DFT results

Ni interstitial in a-Ta$_{2}$O$_{5}$, charge +2, mean over cells by r²SCAN (remark: a learned potential made the glass) => Bader charge of nickel (Ni) at the beginning of the diffusion hop 1.35 e, total magnetisation at the starting point of the migration path 2 μ_B, distance from Ni to its nearest atom at the start of migration 1.96 Å, network deformation energy of the glass in the initial configuration of the diffusion hop 2.09 eV